Relaxed structures from a DFT study of a Si vacancy near the interface of SiO2 on relaxed Si0.5Ge0.5(001)

They can include metastable forms and reference structures, such as a clean host or a free molecule. Learned potentials proposed many of the starting structures, and made any amorphous part.

A periodic cell (Ge47H4O72Si88, charge +1, net moment 1 μB), relaxed in HSE06:
211
Lattice="11.1006 0 0 0 11.1006 0 0.0499 0.6202 30.3851" pbc="T T T"
H 2.739 8.353 0.02
O 10.454 5.532 0.1
Ge 6.665 1.155 0.455
Ge 1.738 7.321 0.519
O 5.071 9.318 0.485
Si 4.736 4.797 0.668
Si 6.598 6.367 0.691
Si 2.254 0.991 0.788
O 0.751 0.297 0.941
Si 9.503 4.488 0.878
Si 10.453 10.456 0.935
Si 5.779 8.388 1.645
Si 8.402 0.188 1.901
Ge 5.566 2.885 1.857
Si 2.911 5.746 1.863
Ge 0.171 8.5 2.004
Ge 10.902 3.139 2.222
Si 8.137 5.669 2.318
Ge 3.747 1.566 2.913
Ge 4.246 7.209 3.222
Si 7.021 9.797 3.153
Si 1.504 4.414 3.278
Ge 9.67 7.186 3.34
Ge 9.59 1.548 3.462
Si 6.868 4.143 3.495
Si 1.403 9.772 3.557
Ge 5.36 11.184 4.364
Si 2.739 2.947 4.632
Ge 5.486 5.676 4.711
Ge 11.047 5.696 4.681
Si 8.299 8.554 4.72
Ge 11.065 0.11 4.789
Si 2.866 8.467 4.766
Si 8.269 2.944 4.89
Ge 6.812 1.417 6.001
Ge 1.408 1.568 6.089
Si 4.086 4.287 6.074
Si 9.694 4.328 6.144
Ge 1.435 7.056 6.095
Ge 6.968 7.075 6.074
Si 4.174 9.893 6.06
Si 9.635 9.86 6.151
Ge 5.525 2.932 7.444
Si 2.789 11.233 7.447
Ge 11.108 2.959 7.507
Si 2.741 5.62 7.491
Si 8.322 5.691 7.495
Ge 5.569 8.527 7.459
Ge 11.097 8.494 7.484
Si 8.232 11.2 7.471
Ge 9.64 1.528 8.834
Si 6.957 4.299 8.846
Ge 4.118 7.09 8.82
Ge 4.118 1.535 8.876
Si 1.399 4.304 8.911
Ge 9.676 7.088 8.894
Si 1.432 9.874 8.854
Si 6.943 9.858 8.899
Si 8.327 2.953 10.239
Ge 5.534 5.678 10.223
Si 2.777 8.494 10.243
Ge 11.095 11.23 10.24
Si 2.776 2.957 10.267
Ge 11.083 5.659 10.281
Si 8.301 8.509 10.261
Ge 5.551 11.239 10.281
Si 4.131 4.329 11.637
Ge 1.42 7.067 11.648
Ge 6.936 7.092 11.648
Si 4.142 9.855 11.635
Si 9.67 9.862 11.614
Ge 1.422 1.564 11.668
Ge 6.988 1.573 11.669
Si 9.671 4.287 11.659
Ge 5.586 3.045 13.037
Si 8.3 5.659 13.004
Ge 11.054 8.475 12.978
Si 2.821 11.235 13.009
Si 8.361 11.232 13.028
Ge 11.112 2.988 13.086
Si 2.765 5.637 13.057
Ge 5.518 8.499 13.068
Si 1.379 9.864 14.267
Ge 4.242 1.566 14.395
Ge 9.685 6.998 14.399
Si 7.018 9.847 14.393
Ge 9.695 1.557 14.455
Si 1.437 4.315 14.533
Si 6.933 4.443 14.49
Ge 4.059 7.078 14.46
Si 2.608 8.508 15.73
Si 8.322 3.03 15.776
Si 8.37 8.47 15.757
Ge 0.078 11.206 15.762
Ge 5.717 11.254 15.8
Si 2.806 2.856 15.852
Ge 0.046 5.743 15.943
Ge 5.524 5.84 15.945
Ge 3.752 10.248 16.846
Si 10.184 9.402 16.949
Si 2.014 0.843 16.956
Si 0.823 7.745 17.116
Si 7.153 1.578 17.161
Si 4.218 4.24 17.182
Ge 9.838 4.134 17.29
Si 6.959 7.326 17.281
H 10.833 3.056 17.743
O 8.39 0.957 18.073
O 7.691 6.189 18.166
O 3.304 5.07 18.306
H 3.953 9.859 18.306
Si 5.476 2.636 18.38
O 6.405 8.425 18.376
O 9.775 9.848 18.482
O 1.838 0.756 18.615
O 4.351 1.506 18.77
O 1.039 7.624 18.764
Si 8.819 5.425 19.027
Si 8.915 11.016 19.195
Si 2.925 1.532 19.536
O 0.913 5.139 19.467
O 2.313 3.002 19.604
Si 2.414 4.58 19.569
O 9.854 6.536 19.607
O 6.016 3.225 19.787
Si 0.349 6.61 19.829
Si 6.574 9.111 19.839
O 7.573 10.373 19.827
O 9.86 0.642 20.308
O 8.084 4.735 20.297
O 5.122 9.612 20.38
Si 6.629 4.276 20.827
O 7.153 8.065 20.947
O 3.192 1.014 21.024
O 3.026 5.034 20.98
O 5.597 5.511 20.963
O 3.857 7.471 21.195
O 0.692 6.945 21.366
Si 4.183 5.946 21.596
Si 4.34 8.943 21.639
Si 10.437 11.393 21.789
O 10.05 9.851 22.033
O 0.933 11.498 22.049
O 3.059 9.788 22.117
O 6.781 3.526 22.23
Si 2.529 11.318 22.25
Si 6.918 8.073 22.552
O 5.456 8.744 22.821
O 9.686 1.211 22.876
Si 0.513 6.763 22.958
O 7.02 6.56 23.098
O 4.147 5.758 23.205
O 8.028 8.911 23.353
Si 9.622 9.093 23.382
O 11.088 5.318 23.451
O 10.463 7.748 23.461
O 3.055 0.755 23.681
O 1.913 7.036 23.716
Si 6.457 3.139 23.752
O 4.995 2.493 23.917
Si 9.091 1.925 24.187
O 7.486 1.975 24.172
O 9.63 3.419 24.213
Si 3.173 6.287 24.39
Si 7.25 5.96 24.584
Si 4.021 1.509 24.736
O 6.602 4.479 24.657
Si 10.108 4.866 24.655
O 9.981 9.898 24.704
O 8.833 5.84 24.866
O 2.704 5.032 25.295
O 3.962 7.351 25.307
O 9.514 1.194 25.56
O 6.573 7.001 25.63
O 3.089 2.44 25.682
O 4.869 11.62 25.723
Si 10.22 10.9 25.904
O 10.894 4.776 26.07
O 0.711 11.136 26.074
Si 3.158 3.903 26.348
Si 5.215 7.601 26.293
O 5.284 9.177 26.653
O 4.632 4.248 26.904
Si 4.63 10.621 26.986
O 3.031 10.543 27.146
O 9.628 10.266 27.276
Si 1.572 11.1 27.435
Si 10.694 5.021 27.643
O 2.263 3.888 27.684
O 5 6.765 27.667
O 9.169 5.508 27.903
O 1.447 1.439 28.147
Si 5.173 5.207 28.074
O 0.542 6.252 28.14
O 6.712 4.746 28.239
O 0.896 10.009 28.422
O 5.173 11.139 28.445
O 11.027 3.677 28.532
Si 10.4 9.836 28.622
Si 1.39 2.961 28.66
Si 7.972 5.41 28.966
O 10.183 8.297 29.036
Si 0.159 7.139 29.445
O 4.414 5.025 29.493
H 7.324 2.35 29.567
O 7.463 6.823 29.621
O 9.954 10.848 29.798
Si 4.972 11.346 30.059
O 1.938 2.917 30.212
O 8.518 4.455 30.18
O 3.425 0.738 30.363

A periodic cell (Ge47H4O72Si88, charge +1, net moment 1 μB), relaxed in HSE06:
211
Lattice="11.1006 0 0 0 11.1006 0 0.0499 0.6202 30.3851" pbc="T T T"
O 3.625 0.204 0.005
O 1.865 2.033 0.029
H 2.671 8.414 0.001
O 10.499 5.487 0.086
Ge 6.737 1.226 0.413
Ge 1.723 7.301 0.436
O 5.235 9.333 0.406
Si 4.764 4.852 0.676
Si 6.656 6.39 0.677
Si 9.571 4.449 0.925
Si 9.645 9.872 0.96
Si 2.663 0.977 1.061
Si 5.818 8.394 1.622
Ge 5.728 3.005 1.839
Si 2.89 5.758 1.848
O 1.688 10.991 1.809
Ge 0.08 8.382 1.944
Si 8.215 0.234 2.021
Ge 11.04 2.983 2.005
Si 8.202 5.703 2.282
Ge 4.011 1.756 2.99
Si 1.292 10.037 3.136
Si 1.436 4.417 3.229
Ge 4.224 7.268 3.154
Si 6.916 9.798 3.241
Ge 9.63 1.618 3.406
Ge 9.638 7.176 3.42
Si 6.937 4.242 3.502
Ge 5.389 0.182 4.448
Si 2.8 8.698 4.504
Si 2.771 3.054 4.601
Ge 11.058 0.163 4.701
Ge 0.014 5.729 4.688
Ge 5.481 5.75 4.672
Si 8.296 8.609 4.747
Si 8.305 2.973 4.856
Ge 6.846 1.512 6.025
Ge 1.426 1.618 6.015
Ge 1.439 7.24 5.97
Si 4.104 9.962 6.001
Si 4.08 4.389 6.058
Si 9.71 4.373 6.121
Ge 6.951 7.123 6.071
Si 9.659 9.936 6.124
Si 2.761 0.192 7.425
Ge 5.508 3.01 7.432
Si 2.733 5.775 7.413
Ge 5.523 8.592 7.408
Si 8.259 0.173 7.458
Ge 0.028 3.004 7.465
Si 8.319 5.728 7.471
Ge 11.103 8.567 7.46
Ge 4.106 1.596 8.847
Ge 9.664 1.589 8.824
Si 1.407 4.399 8.838
Si 6.953 4.353 8.837
Ge 4.112 7.161 8.81
Si 1.417 9.936 8.847
Si 6.93 9.918 8.848
Ge 9.675 7.141 8.857
Si 2.765 3.033 10.224
Si 8.326 3.001 10.222
Ge 5.526 5.734 10.207
Ge 11.077 5.706 10.248
Si 2.767 8.554 10.233
Si 8.284 8.558 10.22
Ge 5.542 11.291 10.249
Ge 11.092 11.285 10.242
Ge 1.419 1.629 11.646
Ge 6.983 1.613 11.648
Si 9.668 4.336 11.639
Si 4.123 4.378 11.617
Ge 1.412 7.109 11.63
Ge 6.931 7.143 11.631
Si 4.138 9.907 11.621
Si 9.655 9.902 11.592
Ge 5.575 3.083 13.016
Si 2.755 5.677 13.046
Si 8.291 5.7 12.988
Ge 11.035 8.509 12.96
Si 2.81 11.284 12.993
Si 8.346 11.264 13.013
Ge 11.1 3.031 13.075
Ge 5.505 8.541 13.057
Si 1.367 9.895 14.251
Ge 4.232 1.605 14.381
Ge 9.685 1.586 14.44
Ge 9.674 7.028 14.393
Si 7.007 9.878 14.387
Si 1.425 4.351 14.526
Si 6.927 4.472 14.475
Ge 4.052 7.11 14.458
Si 2.586 8.531 15.728
Si 2.79 2.885 15.843
Si 8.308 3.05 15.768
Si 8.349 8.488 15.756
Ge 0.06 11.226 15.753
Ge 5.7 11.287 15.786
Ge 0.028 5.766 15.944
Ge 5.517 5.857 15.943
Ge 3.74 10.272 16.831
Si 1.998 0.865 16.941
Si 10.168 9.412 16.94
Si 0.804 7.756 17.136
Si 7.137 1.597 17.156
Si 4.212 4.25 17.178
Ge 9.824 4.144 17.291
Si 6.954 7.327 17.298
H 10.825 3.062 17.723
O 8.36 0.95 18.068
O 7.702 6.197 18.183
O 3.323 5.075 18.327
H 3.949 9.883 18.293
Si 5.458 2.641 18.38
O 6.388 8.403 18.41
O 9.735 9.835 18.473
O 1.822 0.767 18.599
O 4.346 1.492 18.757
O 1 7.616 18.79
Si 8.801 5.404 19.056
Si 8.878 11.002 19.185
Si 2.922 1.517 19.525
O 0.925 5.121 19.458
O 2.334 2.994 19.615
Si 2.429 4.571 19.581
O 9.847 6.487 19.671
O 5.949 3.24 19.802
O 7.54 10.365 19.835
Si 0.346 6.576 19.856
Si 6.56 9.087 19.873
O 9.836 0.62 20.291
O 8.044 4.705 20.312
O 5.104 9.559 20.427
Si 6.6 4.237 20.87
O 3.182 0.968 21.004
O 3.021 5.017 21.002
O 7.165 8.06 20.987
O 5.591 5.481 21.086
O 3.845 7.438 21.328
O 0.719 6.862 21.402
Si 4.158 5.9 21.688
Si 4.346 8.918 21.716
Si 10.42 11.335 21.756
O 10.072 9.775 21.969
O 0.913 11.466 22.017
O 6.763 3.429 22.246
O 3.077 9.787 22.191
Si 2.507 11.308 22.246
Si 6.947 8.068 22.597
O 9.636 1.113 22.854
O 5.485 8.733 22.88
Si 0.509 6.689 22.994
O 7.08 6.556 23.147
O 4.073 5.652 23.29
Si 9.66 9.047 23.34
O 10.408 7.65 23.424
O 8.057 8.931 23.381
O 11.121 5.245 23.528
O 2.967 0.816 23.671
Si 6.454 3.075 23.784
O 1.882 6.997 23.798
O 4.995 2.434 23.992
Si 9.092 1.847 24.173
O 7.486 1.913 24.223
O 9.625 3.343 24.158
Si 3.134 6.234 24.482
Si 7.283 5.91 24.618
O 10.154 9.862 24.616
O 6.613 4.437 24.653
Si 10.121 4.753 24.698
Si 3.939 1.497 24.766
O 8.861 5.744 24.935
O 3.975 7.311 25.335
O 9.59 1.122 25.529
O 2.658 5.04 25.472
O 3.045 2.449 25.724
O 6.595 6.946 25.665
O 4.676 11.519 25.741
Si 10.288 10.822 25.865
O 10.884 4.544 26.119
O 0.76 11.02 26.181
Si 5.232 7.552 26.316
Si 3.153 3.869 26.471
O 5.286 9.128 26.673
O 4.66 4.205 26.944
Si 4.577 10.539 27.029
O 9.591 10.145 27.171
O 3.004 10.346 27.386
Si 1.555 10.994 27.584
Si 10.739 4.836 27.694
O 5.022 6.725 27.695
O 2.366 3.776 27.881
O 9.23 5.369 27.953
Si 5.21 5.171 28.105
O 0.621 6.068 28.125
O 1.539 1.356 28.218
O 6.749 4.715 28.274
O 5.254 11.148 28.389
O 11.099 3.535 28.64
Si 10.242 9.665 28.553
O 0.705 10.072 28.616
Si 1.466 2.829 28.83
O 10.189 8.09 28.819
Si 8.016 5.368 29.005
Si 0.19 7.017 29.366
O 4.446 5.004 29.522
H 7.59 2.326 29.601
O 7.517 6.815 29.603
O 9.437 10.437 29.757
Si 5.151 11.369 30.003
O 8.525 4.447 30.25

A periodic cell (Ge47H4O72Si88), relaxed in HSE06:
211
Lattice="11.1006 0 0 0 11.1006 0 0.0499 0.6202 30.3851" pbc="T T T"
O 10.429 5.534 0.22
O 3.046 0.322 0.28
O 0.316 0.128 0.395
Si 1.585 1.144 0.485
Ge 6.447 1.118 0.552
Ge 1.705 7.328 0.557
O 4.791 9.386 0.704
Si 4.688 4.762 0.769
Si 6.608 6.322 0.787
Si 9.64 4.287 0.901
Si 10.139 10.289 0.853
Si 5.672 8.399 1.719
Si 8.283 0.184 1.944
Ge 0.237 2.784 1.939
Si 2.866 5.739 1.938
Ge 5.391 2.795 2.008
Ge 0.279 8.656 2.081
Si 8.245 5.543 2.321
Si 7.015 9.752 3.228
Si 1.499 4.315 3.307
Ge 4.224 7.186 3.292
Ge 3.815 1.261 3.405
Ge 9.697 1.578 3.358
Ge 9.785 7.144 3.366
Si 6.86 4.11 3.544
Si 1.708 10.137 3.499
Ge 5.554 11.118 4.648
Ge 0.054 5.655 4.712
Si 8.367 8.5 4.727
Ge 11.107 0.14 4.773
Si 2.755 2.933 4.771
Si 8.367 2.911 4.844
Ge 5.512 5.665 4.76
Si 2.898 8.56 4.774
Ge 6.973 1.451 6.108
Si 4.127 4.292 6.149
Ge 1.47 7.1 6.088
Ge 7.006 7.066 6.108
Si 9.708 9.844 6.139
Ge 1.387 1.573 6.183
Si 9.729 4.328 6.152
Si 4.224 9.852 6.189
Ge 5.585 2.93 7.493
Si 2.779 5.667 7.514
Si 8.357 5.675 7.516
Ge 0.044 8.497 7.509
Ge 5.62 8.486 7.542
Si 2.807 11.232 7.507
Si 8.344 11.184 7.523
Ge 11.108 2.978 7.572
Ge 4.157 1.542 8.905
Ge 9.692 1.522 8.909
Si 1.43 4.335 8.928
Si 7.002 4.298 8.893
Ge 4.162 7.072 8.889
Ge 9.709 7.089 8.908
Si 1.459 9.866 8.903
Si 7.005 9.857 8.929
Si 8.358 2.946 10.286
Si 2.808 2.974 10.283
Ge 5.573 5.661 10.275
Ge 11.108 5.668 10.307
Si 2.813 8.492 10.283
Si 8.345 8.504 10.293
Ge 0.043 11.228 10.298
Ge 5.592 11.238 10.299
Ge 1.462 1.58 11.695
Ge 7.01 1.57 11.703
Si 4.157 4.325 11.674
Si 9.702 4.293 11.69
Ge 1.447 7.067 11.674
Ge 6.973 7.091 11.677
Si 4.18 9.861 11.658
Si 9.7 9.863 11.651
Si 8.324 5.657 13.037
Ge 11.087 8.476 12.999
Si 2.858 11.248 13.029
Ge 0.043 2.994 13.114
Ge 5.606 3.036 13.067
Si 2.783 5.635 13.082
Ge 5.548 8.498 13.085
Si 8.382 11.233 13.058
Si 1.405 9.879 14.274
Ge 4.264 1.569 14.43
Ge 9.721 6.998 14.412
Si 7.039 9.843 14.412
Ge 9.713 1.57 14.476
Si 6.947 4.436 14.516
Ge 4.076 7.085 14.467
Si 1.462 4.314 14.567
Si 2.627 8.518 15.732
Si 8.331 3.027 15.81
Si 8.403 8.467 15.76
Ge 0.099 11.217 15.767
Ge 5.726 11.237 15.817
Si 2.831 2.859 15.892
Ge 0.062 5.741 15.965
Ge 5.52 5.833 15.953
Ge 3.755 10.254 16.862
Si 2.022 0.847 16.978
Si 10.202 9.419 16.955
Si 0.835 7.76 17.099
Si 7.138 1.565 17.169
Si 4.215 4.262 17.238
Si 6.962 7.322 17.237
Ge 9.829 4.161 17.326
H 10.814 3.09 17.817
O 8.346 0.939 18.118
O 7.651 6.215 18.197
O 3.254 5.064 18.348
O 6.38 8.479 18.259
H 3.937 9.87 18.323
Si 5.487 2.644 18.404
O 9.819 9.88 18.493
O 1.835 0.747 18.638
O 1.048 7.66 18.748
O 4.315 1.57 18.809
Si 8.801 5.474 19.048
Si 8.918 11.007 19.22
O 0.862 5.203 19.533
Si 2.886 1.563 19.562
O 2.205 3.009 19.623
Si 2.342 4.587 19.601
O 9.826 6.616 19.593
O 6.156 3.122 19.8
Si 0.32 6.699 19.828
Si 6.544 9.086 19.751
O 7.614 10.285 19.855
O 9.836 0.674 20.334
O 8.093 4.787 20.338
O 5.106 9.639 20.282
Si 6.659 4.23 20.841
O 7.001 7.917 20.789
O 5.533 5.387 20.891
O 2.96 5.013 21.02
O 3.863 7.44 20.992
O 3.177 1.058 21.053
O 0.635 7.152 21.341
Si 4.161 5.941 21.518
Si 4.297 8.915 21.492
Si 10.432 11.44 21.813
O 3.006 9.742 21.967
O 0.935 11.469 22.045
O 9.972 9.924 22.064
Si 2.529 11.273 22.227
O 6.835 3.502 22.257
Si 6.794 7.93 22.396
O 5.384 8.693 22.693
O 9.776 1.311 22.913
Si 0.493 6.919 22.931
O 6.821 6.445 23.005
O 4.167 5.907 23.128
O 7.976 8.689 23.116
O 10.969 5.473 23.277
Si 9.486 9.107 23.349
O 10.555 7.949 23.589
O 3.103 0.594 23.681
O 1.912 7.098 23.665
Si 6.509 3.076 23.773
O 5.188 2.169 23.86
Si 9.285 1.995 24.288
O 7.689 2.13 24.305
Si 3.197 6.393 24.327
O 9.948 3.436 24.37
Si 7.081 5.912 24.512
O 6.396 4.445 24.649
Si 10.094 5.009 24.554
Si 4.071 1.386 24.717
O 8.671 5.755 24.666
O 9.361 9.961 24.679
O 2.815 5.088 25.17
O 3.933 7.451 25.296
O 3.177 2.507 25.436
O 9.702 1.195 25.628
O 6.495 6.998 25.571
O 10.867 5.307 25.932
O 0.521 10.514 25.897
Si 10.017 10.741 25.885
O 4.731 11.555 25.884
Si 3.174 3.914 26.198
Si 5.173 7.596 26.327
O 5.237 9.147 26.816
O 4.546 4.171 27.003
O 2.838 10.268 27.072
Si 4.43 10.53 27.124
Si 1.367 10.854 27.234
O 2.027 3.852 27.294
O 9.418 10.166 27.273
O 1.245 1.342 27.463
Si 10.592 5.085 27.5
O 4.965 6.685 27.645
O 10.738 3.515 27.94
O 9.089 5.579 27.862
Si 1.1 2.819 28.078
Si 5.141 5.148 28.137
O 6.686 4.695 28.291
O 0.566 6.006 28.295
O 0.657 10.104 28.474
Si 10.199 9.663 28.597
O 4.718 11.107 28.635
O 10.211 8.078 28.833
Si 7.967 5.366 29.002
Si 0.165 7.021 29.494
H 7.06 2.338 29.649
O 1.596 2.771 29.6
O 4.401 5.018 29.569
O 7.416 6.75 29.687
O 9.501 10.372 29.856
O 8.619 4.381 30.135
H 2.802 8.858 30.312
Si 4.599 11.411 30.267

A periodic cell (Ge47H4O72Si88), relaxed in HSE06:
211
Lattice="11.1006 0 0 0 11.1006 0 0.0499 0.6202 30.3851" pbc="T T T"
O 1.145 2.704 0.007
O 3.352 10.911 0.344
Ge 6.667 1.057 0.5
Ge 1.739 7.213 0.472
O 5.212 9.154 0.47
Si 4.776 4.738 0.718
Si 6.643 6.288 0.724
Si 9.512 4.419 0.759
O 0.767 0.149 1.022
Si 10.439 10.335 0.982
Ge 0.142 3.016 1.563
Si 2.333 11.095 1.633
Si 5.875 8.285 1.697
Si 8.442 0.122 1.942
Ge 5.604 2.809 1.884
Si 2.955 5.698 1.87
Ge 0.15 8.334 1.982
Si 8.203 5.527 2.277
Ge 3.907 1.466 3.062
Si 1.526 4.288 3.147
Ge 9.838 1.587 3.213
Ge 4.321 7.132 3.228
Si 7.09 9.727 3.194
Ge 9.702 7.04 3.342
Si 1.556 9.653 3.364
Si 6.943 4.045 3.499
Ge 5.492 11.126 4.448
Si 2.793 2.911 4.614
Ge 0.06 5.576 4.618
Ge 0.09 11.147 4.607
Ge 5.569 5.593 4.702
Si 2.953 8.411 4.733
Si 8.383 8.466 4.716
Si 8.468 2.851 4.765
Ge 6.985 1.387 5.964
Ge 1.462 1.492 6.03
Ge 1.494 6.995 6.03
Si 4.136 4.249 6.061
Si 9.777 4.267 6.103
Ge 7.026 7.017 6.069
Si 4.237 9.835 6.065
Si 9.757 9.833 6.054
Ge 5.619 2.883 7.387
Ge 0.078 8.453 7.424
Si 8.351 11.145 7.429
Si 2.842 11.188 7.426
Ge 0.073 2.891 7.469
Si 2.8 5.596 7.467
Si 8.394 5.628 7.464
Ge 5.626 8.467 7.457
Ge 4.194 1.502 8.83
Ge 9.712 1.482 8.822
Si 7.015 4.256 8.822
Ge 4.168 7.048 8.82
Ge 9.739 7.058 8.845
Si 1.484 9.827 8.831
Si 1.458 4.259 8.871
Si 7.023 9.82 8.858
Si 2.842 2.923 10.233
Si 8.38 2.91 10.219
Ge 0.034 5.622 10.242
Ge 5.589 5.634 10.208
Si 2.826 8.46 10.234
Si 8.363 8.47 10.233
Ge 0.053 11.185 10.231
Ge 5.616 11.201 10.242
Ge 1.475 1.538 11.641
Si 4.174 4.298 11.625
Si 9.713 4.265 11.632
Ge 1.455 7.035 11.632
Ge 6.984 7.066 11.625
Si 4.193 9.833 11.611
Si 9.713 9.829 11.605
Ge 7.031 1.539 11.654
Ge 5.626 3.015 13.025
Si 2.798 5.609 13.045
Si 8.34 5.637 12.988
Ge 11.089 8.443 12.975
Ge 5.559 8.476 13.049
Si 2.867 11.214 12.991
Si 8.397 11.201 13.023
Ge 0.051 2.963 13.061
Si 1.412 9.853 14.253
Ge 4.27 1.548 14.387
Ge 9.725 1.546 14.444
Ge 9.704 6.979 14.403
Ge 4.085 7.067 14.443
Si 7.04 9.826 14.394
Si 1.455 4.295 14.524
Si 6.964 4.43 14.475
Si 2.633 8.5 15.72
Si 2.827 2.84 15.841
Si 8.342 3.019 15.772
Si 8.38 8.448 15.772
Ge 0.11 11.197 15.755
Ge 5.733 11.237 15.8
Ge 0.06 5.722 15.949
Ge 5.544 5.828 15.932
Si 10.191 9.405 16.943
Ge 3.766 10.239 16.855
Si 2.035 0.843 16.972
Si 0.832 7.745 17.094
Si 7.149 1.581 17.155
Si 4.217 4.242 17.169
Ge 9.838 4.123 17.313
Si 6.956 7.309 17.305
H 10.829 3.046 17.778
O 8.392 0.974 18.073
O 7.665 6.148 18.184
O 3.292 5.105 18.265
H 3.967 9.846 18.314
Si 5.475 2.652 18.386
O 6.407 8.39 18.426
O 9.776 9.862 18.477
O 1.857 0.791 18.635
O 1.036 7.647 18.748
O 4.372 1.521 18.839
Si 8.803 5.417 19.059
Si 8.906 11.024 19.189
Si 2.412 4.638 19.543
O 0.898 5.17 19.453
Si 2.927 1.577 19.566
O 2.338 3.058 19.595
O 9.836 6.556 19.589
O 6.04 3.284 19.764
Si 0.331 6.643 19.808
O 7.551 10.39 19.805
Si 6.554 9.127 19.867
O 9.835 0.649 20.316
O 8.07 4.779 20.367
O 5.09 9.625 20.382
Si 6.589 4.327 20.845
O 2.998 5.141 20.944
O 5.558 5.565 20.959
O 7.144 8.15 21.031
O 3.132 1.102 21.08
O 0.66 7.02 21.338
O 3.877 7.532 21.375
Si 4.162 5.976 21.653
Si 4.331 9.038 21.701
Si 10.378 11.432 21.817
O 3.024 9.868 22.133
O 9.99 9.894 22.078
O 0.873 11.55 22.096
O 6.625 3.582 22.258
Si 2.473 11.387 22.3
Si 6.882 8.194 22.633
O 9.589 1.265 22.868
Si 0.457 6.77 22.918
O 5.47 8.976 22.874
O 4.074 5.653 23.242
O 6.801 6.674 23.156
O 10.903 5.337 23.278
O 10.499 7.811 23.502
O 8.046 8.919 23.473
Si 9.639 9.143 23.455
O 2.982 0.796 23.747
O 1.849 6.916 23.711
Si 6.317 3.201 23.789
O 4.86 2.568 24.026
O 7.347 2.015 24.142
Si 8.952 1.968 24.17
O 9.477 3.467 24.204
Si 3.1 6.198 24.43
Si 9.967 4.939 24.537
Si 7.109 6.036 24.613
O 6.494 4.54 24.688
O 10.073 9.976 24.741
Si 3.919 1.543 24.844
O 8.708 5.927 24.761
O 3.878 7.314 25.297
O 2.618 4.989 25.385
O 9.328 1.222 25.543
O 6.471 7.052 25.709
O 4.812 0.555 25.799
O 2.951 2.414 25.814
O 10.812 4.948 25.909
Si 10.15 11.012 25.95
O 0.585 11.435 26.206
Si 5.075 7.607 26.345
Si 3.014 3.878 26.496
O 5.072 9.184 26.718
O 4.515 4.193 26.988
Si 4.502 10.667 27.068
O 2.905 10.73 27.173
O 9.551 10.328 27.292
Si 10.559 5.111 27.486
Si 1.467 11.289 27.556
O 4.842 6.738 27.692
O 2.137 3.909 27.845
O 9.055 5.648 27.759
O 0.473 6.255 28.047
Si 5.099 5.188 28.104
O 6.658 4.789 28.159
O 10.764 3.691 28.254
O 1.348 1.537 28.424
O 0.836 10.071 28.41
Si 10.351 9.863 28.617
O 5.026 11.125 28.553
Si 1.089 3.094 28.795
Si 7.923 5.451 28.884
O 10.171 8.309 28.957
Si 0.124 7.133 29.368
H 7.285 2.229 29.579
O 4.424 4.972 29.551
O 7.413 6.831 29.6
O 9.919 10.819 29.836
O 8.497 4.448 30.037
Si 4.943 11.223 30.194
O 10.391 6.2 30.379
H 2.75 8.916 30.376
